DFT results

We ran RPBE on Ca2CuFeO4 [P4/mmm] (+3.6% biaxial strain parallel to (001)) and found that its density of states within about 0.2 eV of the Fermi level is 0.220 states/eV per atom, its spin polarisation near the Fermi level is -36.34 % and its largest spin moment on one atom is 3.191 μB.

We ran DFT-LDA on CaPd2As2 [I4/mmm] (+1% biaxial strain parallel to (001)) and found that its density of states within about 0.2 eV of the Fermi level is 0.365 states/eV per atom.